Within WC, barringerite (Fe2P) (remark: doubtful) is found to have a near-Fermi-level density of states (DOS, window half-width ≈ 0.4 eV) of 1.001 states/eV per atom and a spin polarization near EF of -34.65 %.
Within PET-OMat-S (machine-learned potential), CrTaC2 (P-6) is found to have a formation energy from the elements of 0.12 eV per atom.
A (100)-oriented surface of HfO2 (P4_2/nmc) (8.8 Å film) was studied in DFT-PBE, where its E_vac − E_CBM equals 1.75 eV. In the lab, HfO2 (phase not stated) shows an electron affinity of 2.5 eV.
Si_{N} in wurtzite InN (1 in 18) was studied in DFT (LDA) (remark: doubtful), where its substitution energy E_sub equals 3.53 eV.
Within DFT (r2SCAN), Ag6AsPS8 (Pm) is found to have a CBM effective mass of 0.24 m0.
AlB3N2P2 (P2_1/m) was studied in revTPSS (remark: doubtful: it includes the strain energy of another functional's geometry), where its formation energy from the elements equals -0.25 eV per atom.
A (100)-oriented surface of perovskite CaMnO3 (Pnma) (7.9 Å film) was studied in DFT-PBEsol (remark: not the ground state), where its E_vac − E_CBM equals 5.26 eV.
thortveitite-type Mn2P2O7 was studied in PBE+U, where its calculated band gap equals 3.37 eV.
Within DFT-PBEsol, NaAg2Br2I (P3m1) is found to have a unit-cell parameter a of 4.210 Å and a lattice constant c of 9.976 Å.
Within DFT-PBEsol, the (001) surface of AuSb2 (Pa-3) (6.8 Å film) (remark: doubtful: the cells may differ in a second way, such as a distortion that only some of them made, so their differences needn't come from the stated change) is found to have a near-Fermi-level density of states (DOS, window half-width ≈ 0.2 eV) of 0.658 states/eV per atom.
Within DFT-PBE, a neutral Li interstitial in SiGe (Imm2) (under -1.2% of biaxial strain in the (110) plane, 32-atom cell) is found to have a maximum displacement of a host atom from its unrelaxed position of 0.087 Å.
anatase TiO2 (I41/amd) was studied in HSEsol, where its calculated direct band gap equals 3.860 eV. When TiO2 (I41/amd) is measured, the smallest direct gap is 3.5 eV (anatase).
Within DFT-PBEsol, a (010)-oriented slab of TaMo (about 14 Å thick ({110} on the underlying cubic axes), with W for the outermost Ta) is found to have a near-Fermi-level density of states (DOS, window half-width ≈ 0.2 eV) of 0.658 states/eV per atom.
Within DFT-PBE, a (010)-oriented surface of TiPtSi (Pnma) (7.6 Å film) is found to have a workfunction of 4.65 eV.
Within DFT-PBEsol, a (111)-oriented surface of cubic SrF2 (Fm-3m) (6.7 Å film) is found to have an E_vac − E_CBM of 1.31 eV.
Te_{S} in HfSSe (P2_1/m) (1 in 8) was studied in HSE06@PBE, where its calculated largest energy gap near the Fermi level equals 1.361 eV and its calculated energy gap between occupied and unoccupied states equals 1.361 eV.